{"formula": "LiBaCeS3", "sg": "Cmcm", "xc": "r²SCAN+rVV10 shifted to the HSE06 gap", "a-axis refractive index at 589 nm": 2.19, "refractive index along the b axis at 589 nm": 2.13, "refractive index along the c axis at 589 nm": 2.15}
{"formula": "Ag2HgGeF8", "sg": "P2/m", "xc": "r²SCAN", "theoretical electronic band gap [eV]": 1.4}
{"formula": "MgIr2Ge", "sg": "Cmcm", "xc": "r²SCAN", "average Bader volume of Mg [Å3]": 5.1, "average Bader volume of Ir [Å3]": 20.9, "average Bader volume of Ge [Å3]": 12.6}
{"formula": "CH5NTeZn", "sg": "Pbca", "xc": "r²SCAN+rVV10", "minimum nitrogen–hydrogen bond distance d_min [Å]": 1.02, "minimum hydrogen–carbon bond distance d_min [Å]": 1.09, "minimum nitrogen–zinc bond distance d_min [Å]": 2.09, "minimum zinc–tellurium bond distance d_min [Å]": 2.63}